Simulation summary

| Crystal | Case | Functional | Remark | Result |
|---|---|---|---|---|
| clean (100) facet of MgO | ordered monolayer of the carboxylic acid C9H18O2 (R-COOH → RCOO* + H*, R = octyl, H* on a surface anion), 4.55 molecules/nm², 2 per cell | optB88-vdW on rev-vdW-DF2 geometries | not checked against measurements | SAM formation energy per molecule vs the unfunctionalized surface and gas-phase precursor (negative if exothermic) -2.46 eV |
| bare α-Al2O3(1-102) | ordered monolayer of the thiol C18H38S (R-SH → RS* + H*, R = octadecyl, H* on a surface anion), 2.74 molecules per nm², 2 per cell | optB88-vdW on rev-vdW-DF2 geometries | not checked against measurements | SAM formation energy per molecule vs the unfunctionalized surface and gas-phase precursor (negative if exothermic) -3.41 eV |
| clean rutile SnO2(110) slab | ordered monolayer of the phosphonic acid C11H25O4P (R-PO(OH)2 → RPO3H* + H*, R = 11-hydroxyundecyl, H* on a surface anion), 2.33 molecules/nm², 1 per cell | BEEF-vdW on rev-vdW-DF2 geometries | not checked against measurements; sensitive to the slab's thickness; protons moved, so the layer isn't quite the equation's product | SAM formation energy per molecule vs the unfunctionalized surface and gas-phase precursor (negative if exothermic) -3.85 eV |
| clean (10-10) facet of AlN | ordered monolayer of the alcohol C12H26O (R-OH → RO* + H*, R = dodecyl, H* on a surface anion), 3.24 molecules/nm², 1 per cell | optB88-vdW on rev-vdW-DF2 geometries | not checked against measurements | SAM formation energy per molecule vs the unfunctionalized surface and gas-phase precursor (negative if exothermic) -4.54 eV |
| bare tetragonal SrTiO3(001), SrO-ended | ordered monolayer of the amine C4H11N (R-NH2 → RNH2*, R = butyl), 4.95 molecules/nm², 3 per cell | optB88-vdW on rev-vdW-DF2 geometries | not checked against measurements | SAM formation energy per molecule vs the unfunctionalized surface and gas-phase precursor (negative if exothermic) -1.20 eV |
| (110) face of bare tantalum | ordered monolayer of the thiol C18H38S (R-SH → RS* + ½ H2, R = octadecyl), 4.35 molecules/nm², 1 per cell | r2SCAN+rVV10 on rev-vdW-DF2 geometries | not checked against measurements | SAM formation energy per molecule vs the unfunctionalized surface and gas-phase precursor (negative if exothermic) -4.50 eV; WF of the uncoated surface 5.00 eV |
| (111) face of bare gold | ordered monolayer of the sulfonic acid C8H18O3S (R-SO3H → RSO3* + ½ H2, R = octyl), 4.58 molecules/nm², 1 per cell | rev-vdW-DF2 | not checked against measurements; without the herringbone reconstruction | SAM formation energy per molecule vs the unfunctionalized surface and gas-phase precursor (negative if exothermic) -0.73 eV; monolayer formation energy per unit area from the uncoated surface and the gas (negative if favourable) -3.4 eV/nm²; WF of the uncoated surface 5.44 eV |
| bare Ag(111) | ordered monolayer of the alkyne C6H10 (R-C≡CH → RCC* + ½ H2, R = butyl), 4.63 molecules per nm², 1 per cell | optB88-vdW on rev-vdW-DF2 geometries | not checked against measurements | SAM formation energy per molecule vs the unfunctionalized surface and gas-phase precursor (negative if exothermic) -0.46 eV |
| clean (110) facet of NiAl | ordered monolayer of the carboxylic acid C8H8O2 (R-COOH → RCOO* + ½ H2, R = benzyl), 3.46 molecules/nm², 2 per cell | r2SCAN+rVV10 on rev-vdW-DF2 geometries | not checked against measurements | SAM formation energy per molecule vs the unfunctionalized surface and gas-phase precursor (negative if exothermic) -1.97 eV; WF of the uncoated surface 4.88 eV |
| bare monoclinic ZrO2(-111) | ordered monolayer of the carboxylic acid C13H10O2 (R-COOH → RCOO* + H*, R = biphenyl-4-yl, H* on a surface anion), 2.25 molecules per nm², 1 per cell | BEEF-vdW on rev-vdW-DF2 geometries | not checked against measurements | SAM formation energy per molecule vs the unfunctionalized surface and gas-phase precursor (negative if exothermic) -2.42 eV |
| (111) face of bare rhodium | ordered monolayer of the amine C10H6F17N (R-NH2 → RNH2*, R = 1H,1H,2H,2H-perfluorodecyl), 3.22 molecules/nm², 2 per cell | rev-vdW-DF2 | not checked against measurements | SAM formation energy per molecule vs the unfunctionalized surface and gas-phase precursor (negative if exothermic) -1.80 eV; monolayer formation energy per unit area from the uncoated surface and the gas (negative if favourable) -5.8 eV/nm²; WF of the uncoated surface 5.45 eV |
| (0001) face of bare titanium | ordered monolayer of the amine C4H11N (R-NH2 → RNH2*, R = butyl), 4.49 molecules/nm², 1 per cell | optB88-vdW on rev-vdW-DF2 geometries | not checked against measurements; r2SCAN+rVV10's magnetism here may be an artefact; without spin, though the layer may be magnetic | SAM formation energy per molecule vs the unfunctionalized surface and gas-phase precursor (negative if exothermic) -1.49 eV |